Calculated properties

We ran HSE06+D3 on ZnInAsTe (#160) and found that its net spin moment is 0.00 μ_B/atom.

We ran r2SCAN meta-GGA on intermetallic BaPd2Ga (#59) and found that its shear elastic modulus is 19 GPa and its modulus of elasticity in tension is 51 GPa.

We ran r²SCAN+U on a neutral vanadium vacancy in VSbO5 (#15) (at the V-rich extreme) and found that its defect formation energy is 11.70 eV.

We ran r2SCAN meta-GGA on intermetallic Sc2CoCuSn2 (#156) and found that its ρ_calc is 6.60 g cm⁻³, its formation energy with respect to competing phases is 41 meV per atom, its crystal binding energy relative to isolated atoms is 4.37 eV per atom and its total density of states (TDOS) at E_F is 0.46 per eV per atom.

We ran HSE06 hybrid DFT on defect chalcopyrite CdGa2S4 (I-4) and found that its calculated electronic band gap is 3.37 eV. Experimentally, it has a band gap of 3.44 eV (single crystal, photoelectric measurements).

When an arsenic-on-tellurium substitution in ordered ZnTe0.75Se0.25 (#215) is calculated with the study of a defect (r²SCAN+rVV10, against HSE06's band edges, with one trapped carrier's self-interaction removed), the defect formation enthalpy at mid-gap E_F under the growth conditions most favourable to the defect is 0.00 eV.

When intermetallic ZrMoMn (010) (#74) is calculated with r2SCAN meta-GGA, the WF is 4.34 eV.

We ran r2SCAN meta-GGA on the (100) facet of Rh16HfW7O48 (rhodium hafnium tungsten oxide) (#69) and found that its surface energy γ is 1.34 J/m².

We ran r2SCAN meta-GGA on the (100) surface of TbNiGa4 (Cmcm) (no spin) and found that its surface energy γ is 1.21 J/m².

We ran r2SCAN meta-GGA on beryllium in an interstitial position in HfZr4O (hafnium zirconium oxide) (#15) and found that its single-atom beryllium binding energy in the host is -1.23 eV, its relaxation volume of one Be interstitial is 10.6 Å^3 and its difference in total cell magnetic moment (with minus without one interstitial Be atom) is 0.00 μ_B.

When intermetallic Fe7Au (#229) is calculated with r2SCAN meta-GGA, the shear elastic modulus is 68 GPa and the modulus of elasticity in tension is 181 GPa.

When intermetallic TiW3 (#71) is calculated with r2SCAN meta-GGA, the average volume per atom is 15.8 Å³ per atom.

When scheelite-type HfGeO4 is calculated with HSE06 hybrid DFT, the calculated smallest valence-to-conduction band separation at the same k-point is 6.40 eV, the calculated band-gap energy (incl. SOC) is 6.22 eV, the ρ_calc is 8.46 g cm⁻³ and the formation energy with respect to competing phases is -17 meV per atom.

We ran r²SCAN+rVV10 on ordered Mg0.5Hg0.5Te (01-18) (#160) and found that its surface energy γ is 0.36 J/m².

We ran r²SCAN+rVV10 on intermetallic BaCd3Ga (#107) and found that its ρ_calc is 6.91 g cm⁻³, its formation energy with respect to competing phases is 13 meV per atom, its crystal binding energy relative to isolated atoms is 2.21 eV per atom and its total density of states (TDOS) at E_F is 0.48 per eV per atom.

When Mg8Cd15ZnS24 (magnesium cadmium zinc sulfide) (#1) is calculated with r²SCANh, the average volume per atom is 24.1 Å³ per atom.

When the (20-21) facet of NaPd6As4 (sodium palladium arsenide) (#187) is calculated with r2SCAN meta-GGA, the surface energy γ is 0.68 J/m².

We ran G0W0 with spin-orbit coupling on clinopyroxene ZnSiO3 and found that its calculated electronic band gap is 6.62 eV.

When Tl3NdS3 (thallium neodymium sulfide) (#11) is calculated with r²SCAN+rVV10 (remark: 4f levels left out), the calculated electronic band gap is 1.39 eV.

When MoSI (#216) is calculated with the study of doping limits (r²SCAN, against HSE06's band edges), the p-type pinning level E_pin − E_VBM is -0.47 eV and the n-type Fermi-level pinning position below the conduction band edge is -0.501 eV.

When La2Ru12P7 (lanthanum ruthenium phosphide) (#174) is calculated with r2SCAN meta-GGA, the heat of formation is -0.79 eV per atom.

When V4GaGeC2 (#187) is calculated with r2SCAN meta-GGA, the net spin moment is 0.00 μ_B/atom.

When Ti2CAs (#194) is calculated with r2SCAN meta-GGA, the shear elastic modulus is 78 GPa and the modulus of elasticity in tension is 204 GPa.

When carbon in an interstitial position in Sr6Cu3N5 (strontium copper nitride) (#105) is calculated with r2SCAN meta-GGA (remark: may include the filling of a band), the single-atom carbon binding energy in the host is -0.81 eV.

We ran r2SCAN meta-GGA on LiMn2O4 (lithium manganese oxide) (#141) and found that its largest atomic magnetic moment is 2.83 μ_B, its spontaneous magnetization is 0.00 T, its magnitude of the spin polarization at the Fermi level is 0.00 % and its energetic preference for ferromagnetism over the lowest-lying alternative ordering is -83 meV per magnetic atom.

We ran r2SCAN meta-GGA on intermetallic LuPb2 (001) (#139) and found that its adsorption energy of intact NH3 (r²SCAN) is -0.20 eV.

We ran r2SCAN meta-GGA on BaIn2Te4 (barium indium telluride) (#66) and found that its heat of formation is -0.98 eV per atom.

We ran r2SCAN meta-GGA on CrZr23N12 (chromium zirconium nitride) (#25) and found that its average volume per atom is 15.9 Å³ per atom.

We ran r²SCAN+rVV10 on Cu3AsS4 (I-42m) and found that its ρ_calc is 4.57 g cm⁻³, its crystal binding energy relative to isolated atoms is 3.76 eV per atom and its total density of states (TDOS) at E_F is 0.03 per eV per atom. In the lab, it shows a density of 4.478 g/cm³ (luzonite, X-ray density).

When Ga5As3Te3 (Cm) is calculated with r2SCAN meta-GGA, the ρ_calc is 5.44 g cm⁻³, the formation energy with respect to competing phases is 28 meV per atom and the crystal binding energy relative to isolated atoms is 3.09 eV per atom.

When KZrS2 (potassium zirconium sulfide) (#166) is calculated with r2SCAN meta-GGA, the net spin moment is 0.00 μ_B/atom.

When intermetallic Sc4Ni3Ga (11-20) (#166) is calculated with r2SCAN meta-GGA (remark: on (11−20), N next to Sc, H to Ni and Sc), the energy barrier for NH3 dissociation from the molecularly adsorbed state (r²SCAN) is 0.60 eV, the final-state energy for NH3 dissociation onto adjacent sites (r2SCAN) is -2.52 eV and the E_TS for NH3 dissociation in r2SCAN is -0.429 eV.